DFT results

SiH₄* + Cl* -> SiH₃* + HCl* step on the Ru/Si-terminated CsCl-type RuSi(110) slab by r2SCAN+rVV10//rev-vdW-DF2 (remark: the same calculation in rev-vdW-DF2 missed its lab check; no saddle was found on the path; the top lies below the separated reactants or products) -> E_a along the proposed path (from separately adsorbed reactants) 0.71 eV
YAl₃N₄ [Cm, No. 8], Mg-for-Al substitution, an ordered alloy, on the 2a site with 4 N neighbours at a mean 1.95 Å by DD-RSH-CAM (remark: a further charge may be stable; this method missed its lab check) -> maximum stable charge state, q_max 1 e, lowest thermodynamically stable charge state -1 e
adsorbed Al(CH₂CHCH₂)(CH₃) on Al/Ni-terminated NiAl(110) by rev-vdW-DF2 -> minimum bond length from adsorbed-species aluminum to surface nickel 2.44 Å, shortest bond between an Al atom of the adsorbate and an Al atom of the surface 2.89 Å, minimum bond length from adsorbed-species carbon to surface aluminum 2.35 Å, d_max(C-C) within the adsorbate 1.43 Å, maximum Al–C bond distance in the adsorbate 2.09 Å
(101) surface of α-cristobalite SiO₂ with a single-silanol density of 4.9 nm⁻², N atom (in C4H11N2, which has no bond to the surface; bonded to H and 2 C; donating an H bond to O; N-C 1.32 to 1.45 Å) of reacted N,N'-dimethylacetamidine (turned into C4H11N2 (with H from the slab, with no bond to the surface)), coverage 0.61 per nm² by PBEsol ΔSCF on r2SCAN+rVV10 geometries (remark: its lab check passed, but had no case like this; other products may be lower) -> N 1s core-level binding energy (CLBE, from the surface's pre-adsorption vacuum level, aligned to one measured peak) 406.31 eV
near-interface As dangling bond with two As-Ga back bonds in Al₂O₃/As-terminated GaAs(001), 0.7 Å into the GaAs from interface 1, the upper As-terminated (001) face of GaAs against Al2O3, total charge 0, reaction: among the atoms of As• + H2O, a step that breaks O-H and forms As-H and Al-O by RPBE (remark: one path at one site in one model; a more direct path may be much lower; the reactants have a lower arrangement; not checked against measurements) -> E_a (forward) 0.38 eV
amorphous InGaZnO4 of low density (4.75 g/cm³), In atom (neighbours O at 2.07, 2.08, 2.10, 2.17 and 2.24 Å; nearest metal Ga at 2.92 Å; 2.35 Å from the defect) at an O vacancy (charge +1; the missing O was bonded to 3 In; nearest metals In at 2.0 Å, In at 2.2 Å, In at 2.3 Å, Ga at 3.3 Å and Ga at 3.7 Å) by HSE06 on r2SCAN geometries (remark: not checked against measurements; a learned potential made the glass; this method's Ga and In couplings were 30 to 70% too small in two measured radicals; the isotropic part lacks core polarization; this form is never the stable one in HSE06) -> isotropic ¹¹⁵In HFCC 303 MHz, A_min(¹¹⁵In) (hyperfine principal value of smallest magnitude) 293 MHz, A_mid(¹¹⁵In) (hyperfine principal value of intermediate magnitude) 295 MHz, ¹¹⁵In HFCC (largest-magnitude principal component) 320 MHz
gaseous ZrPhCl2, name: dichloro(phenyl)zirconium by ωB97M-V//ωB97X-D3(BJ) (remark: not checked against measurements) -> first adiabatic ionization energy (cation relaxes to a rearranged structure) 6.70 eV
decomposition of surface-bound SiH₃N(CH₃)₂ to surface-bound N(CH₃)₂ and SiH₃ on silicon-terminated NiSi₂(111) by rev-vdW-DF2 (remark: not checked against measurements) -> reaction energy for separately adsorbed reactants and products -0.47 eV
COOH adspecies on the Al termination of Al₃Ta(110) by optB88-vdW//rev-vdW-DF2 (remark: the same calculation in rev-vdW-DF2 missed its lab check) -> E_f [H₂O(g)/CH₄(g)/H₂(g) reference] 1.04 eV
gas-phase reaction WBr5 + NH3 → WBr4(NH2) + HBr by transition-state theory on CCSD(T)//PBE0-D3(BJ) (remark: not checked against measurements; spin-orbit coupling is treated only roughly; the barrier from the reactants' complex may be much higher) -> log10 of the pseudo-first-order rate constant in s⁻¹ at 100 Pa of co-reactant and 200 °C -0.9, log10 of the pseudo-first-order rate constant in s⁻¹ at 100 Pa of co-reactant and 300 °C -0.3, log10 of the pseudo-first-order rate constant in s⁻¹ at 100 Pa of co-reactant and 400 °C 0.1
gallium(III) phosphide, C-for-P substitution, charge -1 by r2SCAN meta-GGA -> shortest C–Ga distance around C (×4) 2.04 Å, longitudinal force constant Φ_L(C–Ga) for the 4 Ga atoms nearest to C 7.7 eV/Å²
gas-phase dissociative ionization e⁻ + GaH2Ph → GaH2 + Ph⁺ + 2 e⁻ by r2SCAN-D4//ωB97X-D3(BJ) (remark: not checked against measurements) -> 0 K thermochemical limit for the reaction 11.69 eV